Computed values

crystal & case & theory & remark & infrared intensity I_⊥ (per cell, field perpendicular to the surface plane) [km/mol] \\
\hline
Q³ α-cristobalite SiO2(101) surface (4.9 SiOH nm⁻²) & band of the O-H stretch of weakly hydrogen-bonded OH bonded to Si (one mode per cell) at the reacting site after the step O-H* + SiMe3(NC4H8) → O-SiMe2(NC4H8)* + CH4, 1.6 nm² per periodic cell & DFT (PBEsol) & not checked against measurements; the product may have lower forms & 4.1 \\